Simulation summary

1. CsS4Sb2 in P-1: HSE06 hybrid DFT (remark: relaxed again to an a axis 12% longer than its try's) highest Γ-point phonon frequency without LO–TO splitting (HSE06) 500 1/cm, absolute Raman efficiency of the dominant line in the 150 to 450 cm⁻¹ window at the HSE06 level 1064.8 10⁻⁹ per cm and steradian, total Raman scattering efficiency in the 150–450 cm⁻¹ range (HSE06, LO modes excluded) 2704.9 10⁻⁹ per cm and steradian, Raman area ratio A_peak/A_total (strongest peak within 150–450 cm⁻¹ over full spectrum, HSE06) 18 %, wavenumber of the most intense Raman band in the 150–450 cm⁻¹ region at the HSE06 level 342 1/cm
2. pseudobrookite Fe2O5Ti: HSE06 hybrid DFT highest Γ-point phonon frequency without LO–TO splitting (HSE06) 801 1/cm, dS/dΩ of the strongest Raman line with ω > 50 cm⁻¹ (HSE06) 343.2 10⁻⁹ per cm and steradian, HSE06 differential Raman cross section per unit volume summed over all non-LO lines above 50 cm⁻¹ 2032.8 10⁻⁹ per cm and steradian, area of the most intense Raman band as a percentage of the total spectral area (HSE06) 17 %
3. CrO4Ta in I4_1md: HSE06 hybrid DFT highest Γ-point phonon frequency without LO–TO splitting (HSE06) 873 1/cm, dS/dΩ of the strongest Raman line with ω > 50 cm⁻¹ (HSE06) 139.3 10⁻⁹ per cm and steradian, HSE06 differential Raman cross section per unit volume summed over all non-LO lines above 50 cm⁻¹ 680.7 10⁻⁹ per cm and steradian, area of the most intense Raman band as a percentage of the total spectral area (HSE06) 20 %
4. CdRbScTe3 in Cmcm: HSE06 hybrid DFT highest Γ-point phonon frequency without LO–TO splitting (HSE06) 225 1/cm, dS/dΩ of the strongest Raman line with ω > 50 cm⁻¹ (HSE06) 1089.5 10⁻⁹ per cm and steradian, HSE06 differential Raman cross section per unit volume summed over all non-LO lines above 50 cm⁻¹ 2720.8 10⁻⁹ per cm and steradian, area of the most intense Raman band as a percentage of the total spectral area (HSE06) 40 %
5. Al2AsCuSe2 in I-4m2: HSE06 hybrid DFT highest Γ-point phonon frequency without LO–TO splitting (HSE06) 410 1/cm, HSE06 I_IR of the most intense line 710 km/mol per formula unit, HSE06 total integrated infrared absorption intensity per unit volume 12.26 km/mol per Å³, strongest IR line intensity normalized to the sum of all IR intensities, calculated with HSE06 43 %, ν (strongest IR line, HSE06) 353 1/cm
6. AlCu2GaSe4 in I-4: HSE06 hybrid DFT highest Γ-point phonon frequency without LO–TO splitting (HSE06) 353 1/cm, HSE06 I_IR of the most intense line 605 km/mol per formula unit, HSE06 total integrated infrared absorption intensity per unit volume 8.99 km/mol per Å³, strongest IR line intensity normalized to the sum of all IR intensities, calculated with HSE06 38 %, ν (strongest IR line, HSE06) 353 1/cm
7. CoF6Sr in R-3m: HSE06 hybrid DFT highest Γ-point phonon frequency without LO–TO splitting (HSE06) 637 1/cm, dS/dΩ of the strongest Raman line with ω > 50 cm⁻¹ (HSE06) 230.0 10⁻⁹ per cm and steradian, HSE06 differential Raman cross section per unit volume summed over all non-LO lines above 50 cm⁻¹ 447.0 10⁻⁹ per cm and steradian, area of the most intense Raman band as a percentage of the total spectral area (HSE06) 51 %, position of the strongest Raman peak (HSE06) 626 1/cm
8. F2Hg3 in Fdd2: HSE06 hybrid DFT (remark: relaxed again to a b axis 12% longer than its try's) highest Γ-point phonon frequency without LO–TO splitting (HSE06) 320 1/cm, dS/dΩ of the strongest Raman line with ω > 50 cm⁻¹ (HSE06) 3288.5 10⁻⁹ per cm and steradian, HSE06 differential Raman cross section per unit volume summed over all non-LO lines above 50 cm⁻¹ 4354.4 10⁻⁹ per cm and steradian, area of the most intense Raman band as a percentage of the total spectral area (HSE06) 76 %, position of the strongest Raman peak (HSE06) 134 1/cm
9. CDy2O5 in Cmcm: HSE06 hybrid DFT highest Γ-point phonon frequency without LO–TO splitting (HSE06) 1622 1/cm, HSE06 I_IR of the most intense line 1912 km/mol per formula unit, HSE06 total integrated infrared absorption intensity per unit volume 68.73 km/mol per Å³, strongest IR line intensity normalized to the sum of all IR intensities, calculated with HSE06 29 %, ν (strongest IR line, HSE06) 1524 1/cm
10. As2Ni3O8 in Cmce: HSE06 hybrid DFT highest Γ-point phonon frequency without LO–TO splitting (HSE06) 876 1/cm, HSE06 I_IR of the most intense line 1200 km/mol per formula unit, HSE06 total integrated infrared absorption intensity per unit volume 53.76 km/mol per Å³, strongest IR line intensity normalized to the sum of all IR intensities, calculated with HSE06 16 %
11. SrBiSe2F in P4/nmm: HSE06+D3 highest Γ-point phonon frequency without LO–TO splitting (HSE06) 323 1/cm, strongest IR line intensity normalized to the sum of all IR intensities, calculated with HSE06 63 %, HSE06 I_IR of the most intense line 2095 km/mol per formula unit, HSE06 total integrated infrared absorption intensity per unit volume 27.52 km/mol per Å³
12. AlInSe2 in I4/mcm: HSE06 hybrid DFT highest Γ-point phonon frequency without LO–TO splitting (HSE06) 441 1/cm